The vacancy–As complex (V(Ge)–As(Ge)) in germanium (at the measured lattice, charge -2, spin 1/2, about Cs symmetry, nucleus: Ge with 4 Ge at 2.45 to 2.46 Å, 4.28 Å from the atom with the most spin, mean of 2 alike) was studied in HSE06 (remark: probably depends on the cell's size; sensitive to the k-mesh; the isotropic part lacks core polarization), where its smallest-magnitude principal value of the ⁷³Ge hyperfine tensor equals -3.28 MHz, its ⁷³Ge A-tensor principal component (second largest in magnitude) equals -3.39 MHz and its largest-magnitude principal value of the ⁷³Ge hyperfine tensor equals -6.95 MHz.